1. pyrite IrO$_2$(111) surface: RPBE ΔE$_{ads}$(OH) at the RPBE level 0.33 eV, ΔE$_{ads}$(OOH) at the RPBE level 3.42 eV, DFT-RPBE adsorption energy of OH relative to that of OOH -3.098 eV
2. TlS(10$\bar{1}$4) surface (R$\bar{3}$m, No. 166): RPBE (remark: relaxed again to a volume 9% larger than its try's) ΔE$_{ads}$(OH) at the RPBE level 1.37 eV
3. Cu$_3$Ru$_4$O$_{12}$(100) surface (Im$\bar{3}$, No. 204): RPBE ΔE$_{ads}$(OH) at the RPBE level 0.38 eV, ΔE$_{ads}$(OOH) at the RPBE level 3.42 eV, DFT-RPBE adsorption energy of OH relative to that of OOH -3.039 eV
4. Li$_3$Ag$_3$Sn(0001) surface (P6$_3$/m, No. 176): RPBE (remark: relaxed again to a volume 9% larger than its try's) ΔE$_{ads}$(OH) at the RPBE level -1.80 eV
5. NaPd6Si4 (P-6m2), (0001) surface: RPBE ΔE$_{ads}$(OH) at the RPBE level -0.53 eV
6. Ti$_3$Re$_2$In(001) surface (P4/mmm, No. 123): RPBE ΔE$_{ads}$(OH) at the RPBE level -1.56 eV, E$_{ads}$(Cl) from RPBE -2.20 eV, E$_{ads}$(Cl) − E$_{ads}$(OH) (RPBE) -0.646 eV
7. Ca$_2$In (Pnma, No. 62): RPBE (remark: −1.99 eV on another face) ΔE$_{ads}$(OH) at the RPBE level -2.34 eV
8. NiAs-type IrSb(10$\bar{1}$0) surface: RPBE ΔE$_{ads}$(OH) at the RPBE level 0.53 eV, ΔE$_{ads}$(OOH) at the RPBE level 3.92 eV, DFT-RPBE adsorption energy of OH relative to that of OOH -3.391 eV
9. Hf$_2$SiAs$_3$(001) surface (P$\bar{4}$m2, No. 115), slab: large: RPBE ΔE$_{ads}$(OH) at the RPBE level 0.06 eV
10. Ru3Te8 (R-3), (10-11) surface: RPBE ΔE$_{ads}$(OH) at the RPBE level 0.70 eV, ΔE$_{ads}$(OOH) at the RPBE level 3.71 eV, DFT-RPBE adsorption energy of OH relative to that of OOH -3.009 eV
11. Fe6Ni5Rh (Cmmm), (132) surface: RPBE ΔE$_{ads}$(OH) at the RPBE level -0.42 eV, E$_{ads}$(Cl) from RPBE -1.24 eV, E$_{ads}$(Cl) − E$_{ads}$(OH) (RPBE) -0.823 eV
12. Ta$_5$Si$_3$N(10$\bar{1}$0) surface (P6$_3$/mcm, No. 193), slab: large: RPBE ΔE$_{ads}$(OH) at the RPBE level -1.35 eV
13. PbPt$_2$Te$_3$(0001) surface (P$\bar{3}$m1, No. 164): RPBE (remark: relaxed again to a volume 10% larger than its try's) ΔE$_{ads}$(OH) at the RPBE level 0.37 eV, ΔE$_{ads}$(OOH) at the RPBE level 3.66 eV, DFT-RPBE adsorption energy of OH relative to that of OOH -3.286 eV
14. Ti$_5$Si$_4$(021) surface (Pnma, No. 62), slab: large: RPBE ΔE$_{ads}$(OH) at the RPBE level -2.35 eV
15. Pb$_4$GeTeS$_4$(11$\bar{2}$0) surface (R3m, No. 160): RPBE (remark: relaxed again to a volume 10% larger than its try's) ΔE$_{ads}$(OH) at the RPBE level 0.49 eV
16. Pd$_3$PtS$_4$ (P4$_2$/m, No. 84): RPBE (remark: +0.67 eV on another face) ΔE$_{ads}$(OH) at the RPBE level 0.47 eV
17. Ni$_3$Se$_8$(10$\bar{1}$0) surface (R$\bar{3}$, No. 148): RPBE ΔE$_{ads}$(OH) at the RPBE level 1.03 eV, ΔE$_{ads}$(OOH) at the RPBE level 4.51 eV, DFT-RPBE adsorption energy of OH relative to that of OOH -3.481 eV
18. Cu$_3$CrSe$_4$(100) surface (P$\bar{4}$3m, No. 215), slab: large: RPBE (remark: relaxed again to a volume 9% larger than its try's) ΔE$_{ads}$(OH) at the RPBE level 0.38 eV
19. TiNbB$_2$(001) surface (Amm2, No. 38), slab: large: RPBE ΔE$_{ads}$(OH) at the RPBE level -1.643 eV
20. NiIrO$_4$(010) surface (Cmmm, No. 65): RPBE ΔE$_{ads}$(OH) at the RPBE level 1.54 eV
21. SnTaS$_2$(0001) surface (P6$_3$/mmc, No. 194): RPBE ΔE$_{ads}$(OH) at the RPBE level 0.20 eV
22. La$_2$AgZn$_5$(132) surface (Cmcm, No. 63): RPBE ΔE$_{ads}$(OH) at the RPBE level -1.52 eV, E$_{ads}$(Cl) from RPBE -2.23 eV, E$_{ads}$(Cl) − E$_{ads}$(OH) (RPBE) -0.712 eV